Computed values

Mg5Zn2O7 (space group C2/m), (001) surface, 13.2 Å film by PBEsol → mean NN distance 2.045 Å, slab thickness d between the centres of the outermost atoms 12.32 Å, minimum distance between any two atoms 1.948 Å
zinc telluride, (110) face, film thickness 6.6 Å by PBE → mean NN distance 2.627 Å, slab thickness d between the centres of the outermost atoms 4.698 Å, minimum distance between any two atoms 2.612 Å
trigonal Sn3SeTe2 (space group P-3m1), (10-10) face, film thickness 7.6 Å by PBEsol → mean NN distance 2.878 Å, slab thickness d between the centres of the outermost atoms 7.120 Å, minimum distance between any two atoms 2.779 Å
orthorhombic Zr2GaSb (space group Amm2), (010) face, film thickness 7.7 Å by PBEsol → mean NN distance 2.778 Å, slab thickness d between the centres of the outermost atoms 6.618 Å, minimum distance between any two atoms 2.726 Å
trigonal HfSeTe (space group P3m1), free-standing 2D crystal, 2L by PBE+D3(BJ) → mean NN distance 2.737 Å, vertical height h between the lowest and highest atoms 9.774 Å, mean layer spacing 6.394 Å
monoclinic Ga2Al3P2As3 (space group Cm), (010) face, film thickness 7.9 Å by PBEsol → mean NN distance 2.370 Å, slab thickness d between the centres of the outermost atoms 6.539 Å, minimum distance between any two atoms 2.327 Å
trigonal CV2 (space group P-3m1), (10-10) face, film thickness 9.9 Å by PBEsol → mean NN distance 1.987 Å, slab thickness d between the centres of the outermost atoms 8.559 Å, minimum distance between any two atoms 1.944 Å
InGaO2 (space group R3m), sheet, 1 layer by PBE+D3(BJ) → mean NN distance 2.044 Å, vertical height h between the lowest and highest atoms 4.244 Å, lattice parameter along the a axis 3.261 Å
trigonal Nb3VC2 (space group P3m1), (11-20) face, film thickness 7.7 Å by PBE → mean NN distance 2.075 Å, slab thickness d between the centres of the outermost atoms 6.175 Å, minimum distance between any two atoms 1.963 Å
tetragonal vanadium(II) fluoride (space group P4_2/mnm), (001) face, film thickness 4.9 Å by PBE → mean NN distance 2.026 Å, slab thickness d between the centres of the outermost atoms 3.055 Å, minimum distance between any two atoms 2.016 Å
tetragonal VCoNiSi6 (space group I4mm), (100) face, film thickness 7.2 Å by PBE → mean NN distance 2.344 Å, slab thickness d between the centres of the outermost atoms 5.880 Å, minimum distance between any two atoms 2.266 Å
tetragonal copper(I) chloride (space group P4_2/ncm), free-standing 2D crystal, 2L by PBE+D3(BJ) → mean NN distance 2.167 Å, vertical height h between the lowest and highest atoms 9.162 Å, mean layer spacing 5.771 Å
rhombohedral Cd2Zn3Se2Te3 (space group R3m), (11-20) face, film thickness 8.7 Å by PBE → mean NN distance 2.578 Å, slab thickness d between the centres of the outermost atoms 7.714 Å, minimum distance between any two atoms 2.418 Å
trigonal CdZnS2 (space group P3m1), (11-20) face, film thickness 5.9 Å by r²SCAN → mean NN distance 2.335 Å, slab thickness d between the centres of the outermost atoms 4.401 Å, minimum distance between any two atoms 2.247 Å
CoSBr (space group Pmmn), sheet, 2 layers by rVV10 → mean NN distance 2.319 Å, vertical height h between the lowest and highest atoms 13.34 Å, mean layer spacing 7.859 Å
2H-AuAlO2 (space group P63/mmc), (11-20) surface, 4.4 Å film by PBE → mean NN distance 1.881 Å, slab thickness d between the centres of the outermost atoms 3.105 Å, minimum distance between any two atoms 1.773 Å
α-gallium(III) oxide, (0001) face, film thickness 9.1 Å by PBE → mean NN distance 1.899 Å, slab thickness d between the centres of the outermost atoms 6.958 Å, minimum distance between any two atoms 1.798 Å
SnGeO4 (space group Cmmm), (100) surface, 6.5 Å film by PBEsol → mean NN distance 1.894 Å, slab thickness d between the centres of the outermost atoms 6.320 Å, minimum distance between any two atoms 1.778 Å
orthorhombic ZrGeTe4 (space group Cmc2_1), (110) face, film thickness 7.7 Å by PBE → mean NN distance 2.742 Å, slab thickness d between the centres of the outermost atoms 7.542 Å, minimum distance between any two atoms 2.586 Å
tetragonal Sr2ZrTiO6 (space group I4/m), (100) face, film thickness 5.6 Å by PBEsol → mean NN distance 2.004 Å, slab thickness d between the centres of the outermost atoms 4.773 Å, minimum distance between any two atoms 1.770 Å
orthorhombic AuCuSn8 (space group C222), (010) face, film thickness 11.7 Å by PBE → mean NN distance 2.787 Å, slab thickness d between the centres of the outermost atoms 8.685 Å, minimum distance between any two atoms 2.730 Å
Nb4SiTe4 (space group Pbam), sheet, 2 layers by PBE+D3(BJ) → mean NN distance 2.677 Å, vertical height h between the lowest and highest atoms 16.41 Å, mean layer spacing 8.891 Å
rhombohedral Mg2LaTaO6 (space group R-3), (11-20) face, film thickness 8.4 Å by PBEsol → mean NN distance 2.008 Å, slab thickness d between the centres of the outermost atoms 6.985 Å, minimum distance between any two atoms 1.866 Å
CuPt-ordered InGaP2 (space group R3m), (11-20) face, film thickness 4.1 Å by PBE → mean NN distance 2.369 Å, slab thickness d between the centres of the outermost atoms 2.666 Å, minimum distance between any two atoms 2.310 Å
bismuth oxytelluride, (101) thin film, ca. 8 Å thick, in the ordered crystal's own setting, outermost Bi sites occupied by Sb by PBEsol → mean NN distance 2.302 Å, vertical height h between the lowest and highest atoms 5.670 Å, nearest-neighbour distance from a substitution site to the rest of the slab 2.018 Å
α-cristobalite silica, (100) face, film thickness 5.1 Å by PBE → mean NN distance 1.647 Å, slab thickness d between the centres of the outermost atoms 2.172 Å, minimum distance between any two atoms 1.633 Å
cubic MoCoSi (space group F-43m), (110) face, film thickness 3.9 Å by PBE → mean NN distance 2.263 Å, slab thickness d between the centres of the outermost atoms 2.026 Å, minimum distance between any two atoms 2.223 Å
fluorite-type CoSi2 (space group Fm-3m), (110) surface, 5.6 Å film by PBEsol → mean NN distance 2.276 Å, slab thickness d between the centres of the outermost atoms 3.769 Å, minimum distance between any two atoms 2.262 Å
WRh3 (space group P63/mmc), (0001) surface, 8.8 Å film by PBE → mean NN distance 2.599 Å, slab thickness d between the centres of the outermost atoms 6.543 Å, minimum distance between any two atoms 2.588 Å
Ni2Cu3 (space group R-3m), (10-11) surface, 4.3 Å film by PBEsol → mean NN distance 2.371 Å, slab thickness d between the centres of the outermost atoms 3.349 Å, minimum distance between any two atoms 2.340 Å
orthorhombic Si5C2Ge3 (space group Imm2), (100) face, film thickness 5.2 Å by PBEsol → mean NN distance 2.105 Å, slab thickness d between the centres of the outermost atoms 4.980 Å, minimum distance between any two atoms 1.811 Å
B1 titanium carbide, (110) face, film thickness 15.3 Å by PBE → mean NN distance 2.124 Å, slab thickness d between the centres of the outermost atoms 13.77 Å, minimum distance between any two atoms 2.033 Å